First-principles data

With MPB, on r²SCAN with the gap of HSE06, we obtain for La₃BiO₆ in #148 (gap: own, wavelength: 532, height: 106) a minimum waveguide pitch (two guides, λ = 532 nm) of 824 nm.

With MPB, on r²SCAN with the gap of HSE06, we obtain for gamma-Mg₂GeO₄ a minimum waveguide pitch (two guides, λ = 532 nm) of 1473 nm.

With MPB, on r²SCAN with the gap of HSE06, we obtain for LaAuO₃ in #57 a minimum waveguide pitch (two guides, λ = 532 nm) of 645 nm.

Calculations on LiMgAs in F-43m with MPB, on r²SCAN with the gap of HSE06 yield a minimum waveguide pitch (two guides, λ = 532 nm) of 475 nm.

With MPB, on r²SCAN with the gap of G₀W₀@r²SCAN, we obtain for ZnGa₂GeN₄ in #121 (gap: G0W0, wavelength: 532, height: 106) a minimum waveguide pitch (two guides, λ = 532 nm) of 732 nm.